| Formula | Symmetry | System | Functional | Remark | CBM effective mass [m_e] | expt. |
|---|---|---|---|---|---|---|
| ordered Ge1.5Si1.5N4 | R3, #146 | - | GLLB-SC | - | 0.33 | - |
| GeSi2N4 | Cc | -1% uniaxial strain along [001] | GFN1-xTB (tight binding) | - | 0.71 | - |
| Pb2TiZrO6 | P4/mmm, #123 | - | DFT-PBEsol | doubtful | 0.75 | - |
| wurtzite magnesium oxide | P63mc, #186 | +1% biaxial strain in the (11-20) plane | DFT-PBEsol | - | 0.34 | - |
| HfZrSn2Se8 | - | freestanding sheet, on the lattice of HfZrSn2S8 | DFT-PBEsol | - | 0.43 | - |
| YScN2 | Fd-3m, #227 | - | SCAN | - | 0.20 | - |
| GaN (gallium nitride) | - | +3% biaxial strain in the (0001) plane, other dimensions held | DFT (LDA) | - | 0.15 | unstrained GaN (P63mc): electron mass 0.2 m_e |
| CsNaPb2Cl6 | P4/mmm, #123 | - | WC | - | 0.27 | - |
| HfWO5 | Pmc21, #26 | on the lattice of TiWO5 | DFT-PBEsol | doubtful | 4.04 | - |
| YAl3N4 | P3m1, #156 | on the lattice of ScAl3N4 | DFT-r2SCAN | doubtful | 0.39 | - |
| In2AlAs3 | Pm, #6 | - | DFT-PBE | doubtful: the gap is so narrow that the bands may be inverted | 0.03 | - |
| ordered K0.5Na0.5Cl | P-3m1, #164 | - | DFT-PBE | - | 0.43 | - |
| LiBiV2O7 | C2, #5 | -0.8% uniaxial strain along [001] | DFT-PBEsol | doubtful | 1.99 | - |
| Zr4Pt3NiGe4 | R3m, #160 | - | SCAN | - | 1.32 | - |
| 10H-zinc sulfide | - | -0.5% uniaxial strain along [11-20] | DFT (LDA) | - | 0.15 | unstrained ZnS (phase not stated): electron mass 0.28 m_e (300 K) |
| Mg2CdO3 | Immm, #71 | - | DFT-PBEsol | - | 0.26 | - |
| CdZnTe2 | P-4m2 | +1.6% uniaxial strain along [001] | MS2 | - | 0.09 | - |
| WSe2 (tungsten diselenide) | - | freestanding sheet, on the lattice of WS2 | DFT-PBEsol | - | 0.49 | - |
| GeSSe | P1, #1 | - | DFT (LDA) | - | 0.71 | - |
| YLuO3 | R3c, #161 | - | DFT-PBE | - | 0.45 | - |
| W4Se3Te5 | P3m1 | +1.6% biaxial strain in the (0001) plane, other dimensions held | rev-vdW-DF2 | - | 0.52 | - |
| BaAl2SnO6 | I-42m | - | DFT-PBEsol | - | 0.24 | - |
| Rb5AuSb2 | R-3m, #166 | - | DFT-PBE | - | 0.18 | - |
| TlCl (thallium chloride) | Pm-3m, #221 | - | DFT (LDA) | - | 0.18 | electron mass 0.56 m_e (polaron mass, cyclotron resonance) |
| Mg2SnGeO6 | R3, #146 | +1% biaxial strain in the (11-20) plane | PBE+D3(BJ) | - | 0.31 | - |
| GeSc2SeTe3 | Imm2 | - | DFT-PBE | - | 0.46 | - |
| ZrSiC2 | R3m | -0.8% uniaxial strain along [0001] | DFT-PBE | - | 0.49 | - |
| Li8SrCaB4O12 | P2/m, #10 | - | DFT-PBE | - | 0.61 | - |
| beta-Ge3N4 | P63/m | - | DFT-r2SCAN | - | 0.25 | - |
| AuBiO2 | P3m1, #156 | - | DFT-PBEsol | doubtful | 0.64 | - |
| ordered W0.75Mo0.25S2 | P-6m2, #187 | +2.25% shear strain between [1-100] and [0001] | GFN1-xTB (tight binding) | - | 0.89 | - |
| Sr2ScTaO6 | Amm2, #38 | - | vdW-DF | - | 0.47 | - |